When LaY2TaO7 (space group Cmcm, #63) is calculated with MACE-MPA-0 (machine-learned potential) (remark: doubtful: the cell and its end members may not have kept one structure), the energy of mixing ΔE_mix (reference states: La3TaO7 and Y3TaO7, both in space group Cmcm) is -26.59 meV atom⁻¹.